calcium platinum germanide (CaPtGe2) (space group Immm, no. 71), r2SCAN-relaxed structure, a < b < c; PBEsol + Boltzmann transport with a constant relaxation time (remark: the same calculation in r2SCAN missed its lab check on Hall coefficients for a constant mean free path; a component's sign depends on the scattering that is assumed; so anisotropic that a polycrystal's value can lie far from the mean); ordinary low-field Hall coefficient RH for B ∥ a at 295 K (negative for electrons) -3.78 ×10⁻¹⁰ m³/C; initial slope dρ_H/dB of the ordinary Hall resistivity for B ∥ b at 295 K (negative if electron-like) 1.97 ×10⁻¹⁰ m³/C; RH (ordinary, B → 0, B ∥ c, T = 295 K, negative if electron-like) 0.394 ×10⁻¹⁰ m³/C; orientation-averaged normal Hall coefficient at 295 K (low field, negative for n-type conduction) -0.473 ×10⁻¹⁰ m³/C